Q: What does r2SCAN+rVV10 give for the reaction H* + H* → H2(g) (recombinative desorption) at the two atoms of one dimer (Si-H and C-H) on otherwise clean silicon (001)-(2×1) surface (2.36 nm² supercell) (remark: not checked against measurements)?
A: The ΔE_rxn (separated products) is 2.19 eV, the ΔE_rxn (adsorbed products, before desorption) is 2.15 eV and the energy of desorption of the gaseous product is 0.04 eV.

Task: estimate the RPBE//rev-vdW-DF2 result for N₂* -> 2 N* on Al-terminated Al₃Ta(110) (remark: the reactant is unbound in this method, so this means little).
Answer: intrinsic activation energy of the surface step, from the adsorbed reactant 0.20 eV

Task: estimate the r2SCAN meta-GGA result for the asymmetric (3̄ 7 6̄)/(3̄ 1 6̄) grain boundary with a misorientation of 47° in C11b MoSi₂ (remark: not checked against measurements; a lower structure may exist).
Answer: grain boundary energy 2.25 J/m²

Task: estimate the r2SCAN meta-GGA result for substitutional Li on the Zn site next to substitutional Si on the Ga site in IGZO (P2/m, monoclinic) (Ga and Zn ordered in rows, charge 0, C1 symmetry, local vibrational mode: the 3rd highest of 4, mostly of atoms other than the defect's Si) (remark: its lab check passed, but had no case like this).
Answer: ²⁸Si→³⁰Si isotope shift of the harmonic frequency for the defect's Si atom -1.7 cm⁻¹

Task: estimate the HSE06-D3(BJ)//r2SCAN+rVV10 result for the etch step F2(g) → F (on a further Si and a further Si) + F (on a further Si), with the surface's Si-Si parted (the first reaction of F2 near the Si-O back bond of (*O)2(*SiF)SiF; O inserted in two of its back bonds) on (2×1) Si(100) with one fluorine atom chemisorbed on each atom of the surface dimers (cell area 1.18 nm²) (remark: not checked against measurements).
Answer: E_ads of the reactant (negative if bound) -0.05 eV and ΔE_rxn from isolated reactants to product -5.68 eV

Q: What does LAK on r2SCAN geometries give for an O atom (bonded to 1 In and 3 Zn at 1.99 to 2.05 Å) in amorphous In-Ga-Zn oxide (In:Ga:Zn = 2:1:3) (defect-free, quenched sample 2) (remark: such values missed their lab check; a learned potential made the glass)?
A: The NQCC C_Q for ¹⁷O is -1.71 MHz.

Q: What does RPA@PBEsol//r2SCAN+rVV10 give for AlMe3 adsorbed on α-cristobalite SiO2(101) with 4.9 single silanols per nm² (molecular adsorption, coverage 0.61 nm⁻²) (remark: not checked against measurements; counts from the monomer, though the vapour can be largely dimers)?
A: The binding energy to the surface (negative if bound) is -0.97 eV.

Q: What does HISS give for a Li interstitial in monoclinic hafnium dioxide (P2₁/c, monoclinic) (overall spin moment 0 μB when the defect charge is +1, 1 μB when it is 0) (remark: one charge is never the lowest (negative U); from an extrapolated curve; such barriers missed their lab check, and real ones can be far lower)?
A: The classical barrier to electron trapping by the defect in charge state +1, from configuration-coordinate curves is 0.09 eV and the Marcus barrier for electron capture in charge state +1 is 0.10 eV.